At the PET-OMat-S (machine-learned potential) level, the (11-20) surface of NiCu3Al6 in P3m1 (4.1 Å film) shows a surface energy of 1.20 J/m2. According to r2SCAN, the (10-11) Ir2PdSn4 surface in R-3m (film 7.2 angstroms in thickness) has a surface energy of 0.93 J/m2. At the PET-OMAD-S (machine-learned potential) level, the (010) Tl2Cu2HfSe4 surface in C2/m (film 5.8 angstroms in thickness) shows a surface energy of 0.46 J/m2. According to r²SCAN+SOC, the (110) surface of Ba2Zn in I4/mmm (5.7 Å film) (remark: doubtful: it includes the strain energy of another functional's geometry) has a surface energy of 0.39 J/m2. According to r2SCAN, the (100) MgGaAs surface in C2 (film 14.8 angstroms in thickness) has a surface energy of 0.55 J/m2. At the PBEsol level, the (10-11) MgCoO3 surface in R-3 (film 8.1 angstroms in thickness) shows a surface energy of 1.80 J/m2. At the r2SCAN level, the (110) W6Mo surface in C2/m (film 8.7 angstroms in thickness) shows a surface energy of 3.73 J/m2. According to PBEsol, the (10-10) Hf6GaP2 surface in P-62m (film 6.2 angstroms in thickness) has a surface energy of 2.06 J/m2. According to PBEsol, the (110) surface of Zr4CN in I41md (8.1 Å film) has a surface energy of 2.51 J/m2. According to LDA, the (010) Mg2GeO4 surface in Pbam (film 9.0 angstroms in thickness) (remark: doubtful: it includes the strain energy of another functional's geometry) has a surface energy of 1.50 J/m2. According to r2SCAN, the (100) Nb2WTiO8 surface in Cmmm (film 6.8 angstroms in thickness) has a surface energy of 0.87 J/m2. According to HSE06, the (100) surface of KAu3Sn3 in Pmmn (4.7 Å film) (remark: doubtful: it includes the strain energy of another functional's geometry) has a surface energy of 0.40 J/m2. According to PET-MAD-S 1.6 (machine-learned potential), the (110) Hf2Zn2Ga surface in Cmmm (film 4.0 angstroms in thickness) has a surface energy of 1.81 J/m2. At the PBEsol level, the (10-10) surface of Co3PtNi3 in P63/m (11.5 Å film) shows a surface energy of 2.68 J/m2. At the PBEsol level, the (11-20) Sc4InC2S surface in P-6m2 (film 8.4 angstroms in thickness) shows a surface energy of 1.64 J/m2. According to MACE-MPA-0+D3(BJ) (machine-learned potential), the (11-20) surface of SrSnTeO6 in P312 (10.7 Å film) has a surface energy of 1.42 J/m2.